Calculated properties

SevenNet-l3i5 (machine-learned potential) run on Li4BaSe2I2 in P4/mmm, no. 123 finished: stiffness matrix element C44 = 5.96 GPa